Calculated properties

amorphous InGaZnO4, O atom (bonded to 2 In and 2 Ga; 2.58 Å from the defect) at an O vacancy holding one H (charge +1; as H on metal; the missing O was bonded to 1 In, 1 Ga and 1 Zn; nearest metals Ga at 2.0 Å, In at 2.3 Å, Zn at 2.5 Å, Ga at 2.8 Å and Ga at 3.2 Å) by DFT (r2SCAN) (remark: such values missed their lab check; a learned potential made the glass) => electric quadrupole coupling constant C_Q of the O-17 nucleus 2.97 MHz, asymmetry ηQ of the quadrupole coupling tensor 0.23